Task: estimate the rev-vdW-DF2 result for the surface reaction Al(C2H5)2* + CuI* → Al(C2H5)2I* + Cu* on an Al/Cu-terminated θ-CuAl2(101) slab.
Answer: d_TS(Cu-I), breaking bond 4.00 Å, length of the forming Al-I bond in the transition state 3.33 Å, absolute value of the transition-state imaginary frequency, frozen slab 28 1/cm, net adsorbate charge at the transition state from Bader analysis -1.10 e and zero-point energy correction to the forward activation energy 0.00 eV